DFT results

[PBEsol] Ga₂AlB₂As₅ (P1) (remark: doubtful: the gap is so narrow that the bands may be inverted): conduction-band effective mass = 0.33 m0
[rev-vdW-DF2] SiSe₂ (Ibam), +1.5% uniaxial deformation along [100], cell otherwise fixed (remark: doubtful: it relaxed to a cell whose proportions differ from the given one's by over 8%): conduction-band effective mass = 0.60 m0
[r²SCAN] γ-TaNO, (100) plane strained biaxially by -1.6% (remark: doubtful): conduction-band effective mass = 0.66 m0
[r²SCAN+D3(BJ)] As₂SSe₂ (C2/m): conduction-band effective mass = 0.17 m0
[r²SCAN] β-cristobalite SiO2 (I-42d), -2.4% biaxial strain in the (100) plane: conduction-band effective mass = 0.53 m0 [lab value: SiO2 (amorphous): electron mass = 0.5 m_e (film, tunnelling effective mass, thermally grown thin oxide, Fowler-Nordheim tunnelling)]
[rVV10] CClAs (I4mm): conduction-band effective mass = 0.95 m0
[r²SCAN] LiS (P6₃/mmc), (0001) plane strained biaxially by +1.5%: conduction-band effective mass = 0.58 m0
[PBEsol] LuInC₃N₆ (R3): conduction-band effective mass = 0.78 m0
[PBEsol] Cu₂ZnSnO₄ (P1̄), atomic ordering with P1̄ symmetry: conduction-band effective mass = 0.49 m0
[PBEsol] Pb₂GeO₄ (I4/mmm), pressurized to 16 GPa: conduction-band effective mass = 0.25 m0
[rVV10] SiH₄ (I4̄3m): conduction-band effective mass = 0.88 m0
[r²SCAN+D3(BJ)] SiI₃At (Pmn2₁), pressurized to 4 GPa: conduction-band effective mass = 0.50 m0
[TASK] In8P7Sb (P-4m2): conduction-band effective mass = 0.10 m0
[HSE06] Hg₂Zn₂Se₃Te (C2): conduction-band effective mass = 0.07 m0
[rVV10] C₁₈H₁₅NO₂ (P2₁), pressurized to 1.5 GPa (remark: doubtful: the result may have an error that comes from the set-up or the analysis): conduction-band effective mass = 2.63 m0
[HSE06] Cu₂MnHfS₄ (I4̄2m), (010) plane strained biaxially by -1%: conduction-band effective mass = 0.91 m0
[LDA] C₅H₅FBrN (P2₁/m), pressurized to 1.5 GPa (remark: doubtful): conduction-band effective mass = 2.14 m0
[HSE06+D3] C₂₀H₂₈Se₄ (P1̄), keeping the C₂₀H₂₈S₄ lattice: conduction-band effective mass = 1.26 m0
[HSE06] KMnCl3 (Pm-3m), -3% biaxial strain in the (111) plane, other dimensions held (remark: doubtful): conduction-band effective mass = 0.82 m0
[PBEsol] Ca₂MnSbO₆ (C2/m) (remark: not the ground state; doubtful: the gap is so narrow that the bands may be inverted): conduction-band effective mass = 0.78 m0
[HLE17] Sr₂NbIrO₆ (Fm3̄m) (remark: doubtful): conduction-band effective mass = 0.39 m0
[mTASK] LuAl₂GaN₄ (Cmmm): conduction-band effective mass = 0.38 m0
[HSEsol] ordered AlAs₀.₇₅Sb₀.₂₅ (R3m), ε_[0001] = +2%, uniaxial: conduction-band effective mass = 0.31 m0
[PBEsol] RbCaClBr₂ (Cmcm) (remark: doubtful): conduction-band effective mass = 0.75 m0
[r²SCAN] MgPb₂SnS₄ (C2/m): conduction-band effective mass = 0.27 m0
[LDA] Pb₃Cd₂S₅ (I4/mmm), (100) plane strained biaxially by -1.5% (remark: doubtful): conduction-band effective mass = 0.23 m0
[MGGAC] SnTiBr₆ (Fm3̄m) (remark: doubtful): conduction-band effective mass = 3.21 m0
[r²SCAN] Mg₂NiO₄ (Cmmm), keeping the Mg₂PdO₄ lattice (remark: doubtful): conduction-band effective mass = 1.29 m0
[HSE06+D3] Si₈H₁₉AlCl₂N₂ (P2₁) (remark: doubtful): conduction-band effective mass = 2.77 m0
[LDA] C₄H₃Cl₂NS (P2₁/c), pressurized to 1.5 GPa: conduction-band effective mass = 1.47 m0
[r²SCAN] Cs₂SnCl₄I₂ (I4/mmm): conduction-band effective mass = 0.44 m0
[PBEsol] rhombohedral perovskite KNbO₃, shear strain of +1.5% between the [112̄0] and [11̄00] directions: conduction-band effective mass = 0.60 m0